Calculated properties

| formula | space group | system | method | remark | computed band gap [eV] |
|---|---|---|---|---|---|
| Fr₂Se | Fm3̄m, no. 225 | (110)-oriented surface, 6.0 Å film | HSEsol | - | 1.96 |
| TiZrTe₃ | P2₁/m, no. 11 | (010)-oriented surface, 7.6 Å film | DFT-PBEsol | - | 0.00 |
| Hg₂CdSnSe₄ | I4̄2m, no. 121 | - | hybrid DFT (HSE06) | - | 0.75 |
| MnGa₂O₄ (manganese gallium oxide) | C2/m, no. 12 | (110)-oriented surface, 5.7 Å film | PBEsol+DMFT | not the ground state | 2.75 |